Computed values

r²SCAN with HSE06 band edges run on K4B10O15(OH)4 (space group C2/c), missing H atom, Wyckoff site 8f, x = 0.17, y = 0.09, z = 0.85 finished: transition level ε(0/+) measured from the VBM = 1.07 eV, transition level ε(0/+) measured down from the CBM = 5.94 eV, transition level ε(-/0) measured from the VBM = 2.02 eV, transition level ε(-/0) measured down from the CBM = 4.99 eV